[scalar-relativistic ωB97M-V] an isolated pair of neutral La and Re atoms, lowest electronic state found, head-on collision, by centre-of-mass energy (remark: not checked against measurements; lacks spin-orbit coupling, which matters here): distance of closest approach (at 1 eV) = 1.854 Å, distance of closest approach (at 3 eV) = 1.786 Å, distance of closest approach (at 10 eV) = 1.648 Å, distance of closest approach (at 30 eV) = 1.471 Å, distance of closest approach (at 100 eV) = 1.236 Å, distance of closest approach (at 300 eV) = 1.009 Å
[scalar-relativistic ωB97M-V] pair of neutral Re and Tl atoms in vacuum, collision: head-on, energy: CM frame, electronic state: lowest found (remark: not checked against measurements; lacks spin-orbit coupling, which matters here): distance of closest approach (at 1 eV) = 2.263 Å, distance of closest approach (at 3 eV) = 2.101 Å, distance of closest approach (at 10 eV) = 1.849 Å, distance of closest approach (at 30 eV) = 1.589 Å, distance of closest approach (at 100 eV) = 1.288 Å
[scalar-relativistic MP2] pair of neutral Lu and Re atoms in vacuum, collision: head-on, energy: CM frame, electronic state: lowest found (remark: not checked against measurements; lacks spin-orbit coupling, which matters here; far from CCSD(T), as second order isn't enough): distance of closest approach (at 3 eV) = 1.755 Å, distance of closest approach (at 10 eV) = 1.583 Å, distance of closest approach (at 30 eV) = 1.406 Å